First-principles data

We ran HISS on the point defect Hf_i in baddeleyite-type HfO2 (total spin moment of 1 μB in the +1 charge state and 0 μB in the 0 charge state, with a metastable structure in the 0 charge state) (remark: such values missed their lab check) and found that its vertical emission energy if radiative (electron capture at charge +1) is 0.20 eV and its vertical photoionization energy (electron release from charge 0) is 1.72 eV.

We ran r2SCAN on Pt on Si's site in zinc-blende SiGe (F-43m) (an ordered alloy, net spin 1 μB at charge +1 and 2 μB at charge 0) (remark: the same atoms are lower as another defect; the spin is unsure; such energies were too low in their lab check) and found that its vertical emission energy if radiative (electron capture at charge +1) is 0.49 eV, its vertical photoionization energy (electron release from charge 0) is 0.58 eV, its vertical emission energy if radiative (hole capture at charge 0) is 0.19 eV and its vertical photoionization energy (hole release from charge +1) is 0.29 eV.

When the point defect Br_O in corundum (Al2O3) (net magnetization 2 μB (q = +3), 1 μB (q = +2)) is calculated with HISS (remark: one charge is never the lowest (negative U); the spin is unsure; such values missed their lab check), the vertical emission energy if radiative (electron capture at charge +3) is 6.60 eV and the vertical photoionization energy (hole release from charge +3) is 2.84 eV.

We ran HISS on Ti on Si's site next to a vacancy of C in 4H-SiC (P63mc) (on the hexagonal site of C and the quasi-cubic site of Si, net spin 1 μB at charge -1 and 0 μB at charge -2) (remark: such values missed their lab check) and found that its vertical emission energy if radiative (electron capture at charge -1) is 0.50 eV, its vertical photoionization energy (electron release from charge -2) is 1.44 eV, its vertical emission energy if radiative (hole capture at charge -2) is 2.24 eV and its vertical photoionization energy (hole release from charge -1) is 3.19 eV.

When the point defect Cd_i in Si (total spin moment of 1 μB in the +1 charge state and 0 μB in the 0 charge state, with a metastable structure in the +1 charge state) is calculated with r2SCAN (remark: one charge is never the lowest (negative U); one charge would lose its carrier to a band; such energies were too low in their lab check), the vertical emission energy if radiative (electron capture at charge +1) is 0.37 eV and the vertical photoionization energy (hole release from charge +1) is 0.40 eV.

When the point defect P_O in MgO (net magnetization 0 μB (q = +3), 1 μB (q = +2)) is calculated with r2SCAN (remark: it has rearranged away from the named sites; a lower electronic state was found; one charge is never the lowest (negative U); such energies were too low in their lab check), the vertical emission energy if radiative (electron capture at charge +3) is 1.21 eV and the vertical photoionization energy (hole release from charge +3) is 4.49 eV.

We ran HISS on B on Ga's site next to a vacancy of Ga in wurtzite GaN (P63mc) (net spin 3 μB at charge 0 and 2 μB at charge -1, in a metastable form at charge -1) (remark: the spin is unsure; such values missed their lab check) and found that its vertical emission energy if radiative (electron capture at charge 0) is 1.46 eV, its vertical photoionization energy (electron release from charge -1) is 2.87 eV, its vertical emission energy if radiative (hole capture at charge -1) is 1.19 eV and its vertical photoionization energy (hole release from charge 0) is 2.60 eV.

We ran DD-r2SCAN on Ge on N's site in β-Si3N4 (P63/m) (on the N site with 3 Si neighbours at a mean 1.74 Å, net spin 1 μB at charge 0 and 0 μB at charge -1, in a metastable form at charge 0) (remark: one charge is never the lowest (negative U); it has rearranged away from the named sites; such values missed their lab check) and found that its vertical emission energy if radiative (electron capture at charge 0) is 2.45 eV, its vertical photoionization energy (electron release from charge -1) is 4.96 eV, its vertical emission energy if radiative (hole capture at charge -1) is 1.99 eV and its vertical photoionization energy (hole release from charge 0) is 4.50 eV.

We ran DD-r2SCAN on the point defect Te_O in baddeleyite (ZrO2) (O site with 3 Zr ligands, mean bond length 2.09 Å, net spin moment 1 μB when the charge is +1 and 0 μB when it is 0) (remark: it has rearranged away from the named sites; one charge is never the lowest (negative U); the host also self-traps holes; such values missed their lab check) and found that its vertical emission energy if radiative (hole capture at charge 0) is 2.03 eV and its vertical photoionization energy (hole release from charge +1) is 4.16 eV.

When Li on Zn's site next to a vacancy of In in InGaZnO4 (P2/m) (with its cations ordered, on the In site with 6 O neighbours at a mean 2.19 Å, net spin 1 μB at charge -1 and 2 μB at charge -2, in a metastable form at charge -1) is calculated with r2SCAN (remark: may be a broken-symmetry spin state; one charge is never the lowest (negative U); such energies were too low in their lab check), the vertical emission energy if radiative (electron capture at charge -1) is 1.14 eV and the vertical photoionization energy (hole release from charge -1) is 0.65 eV.

We ran r2SCAN on the S_O–V_O center in quartz (SiO2) (#154) (total spin moment of 1 μB in the +1 charge state and 0 μB in the 0 charge state, with a metastable structure in the +1 charge state) (remark: one charge is never the lowest (negative U); such energies were too low in their lab check) and found that its vertical emission energy if radiative (electron capture at charge +1) is 4.72 eV, its vertical photoionization energy (electron release from charge 0) is 6.57 eV and its vertical photoionization energy (hole release from charge +1) is 1.88 eV.

When the point defect W_Hf in ordered Hf0.5Zr0.5O2 (#7) (net magnetization 0 μB (q = +2), 1 μB (q = +1)) is calculated with DD-r2SCAN (remark: such values missed their lab check), the vertical emission energy if radiative (electron capture at charge +2) is 2.00 eV and the vertical photoionization energy (electron release from charge +1) is 3.99 eV.

We ran HISS on the point defect C_O in β-Ga2O3 (#12) (at the O site with 3 Ga neighbors (average distance 1.91 Å), spin moment 1 μB in the +3 charge state and 0 μB in the +2 charge state, with the +3 charge state in a metastable structure) (remark: it has rearranged away from the named sites; one charge is never the lowest (negative U); such values missed their lab check) and found that its vertical emission energy if radiative (electron capture at charge +3) is 1.47 eV and its vertical photoionization energy (electron release from charge +2) is 4.60 eV.